{"formula": "AsSe4Sn", "sg": "C2/m", "xc": "r²SCAN+rVV10", "occupation n_5s per Sn atom": 1.3, "centroid of the occupied Sn 5s PDOS (EF = 0) [eV]": -7.86, "occupation n_5p per Sn atom": 2.1, "occupation n_4s per As atom": 1.8, "centroid of the occupied As 4s PDOS (EF = 0) [eV]": -10.75, "occupation n_4p per As atom": 2.8}
{"formula": "Fe4Si2Ti", "sg": "P42/mnm", "xc": "DFT-r2SCAN", "occupation n_3d per Ti atom": 2.9, "centroid of the occupied Ti 3d PDOS (EF = 0) [eV]": -1.79, "occupation n_3d per Fe atom": 6.8, "centroid of the occupied Fe 3d PDOS (EF = 0) [eV]": -2.58, "occupation n_3p per Si atom": 3.3, "centroid of the occupied Si 3p PDOS (EF = 0) [eV]": -3.96}
{"formula": "Ca3Fe2Ge7", "sg": "Cmmm", "xc": "DFT-r2SCAN", "occupation n_3d per Fe atom": 6.9, "centroid of the occupied Fe 3d PDOS (EF = 0) [eV]": -2.47, "occupation n_4s per Ge atom": 1.6, "centroid of the occupied Ge 4s PDOS (EF = 0) [eV]": -8.50, "occupation n_4p per Ge atom": 3.0, "centroid of the occupied Ge 4p PDOS (EF = 0) [eV]": -2.94}
{"formula": "Ni3Sb2Se2", "sg": "C2/m", "xc": "DFT-r2SCAN", "occupation n_3d per Ni atom": 8.8, "centroid of the occupied Ni 3d PDOS (EF = 0) [eV]": -2.31, "occupation n_5s per Sb atom": 1.8, "centroid of the occupied Sb 5s PDOS (EF = 0) [eV]": -9.73, "occupation n_5p per Sb atom": 3.3, "centroid of the occupied Sb 5p PDOS (EF = 0) [eV]": -3.81}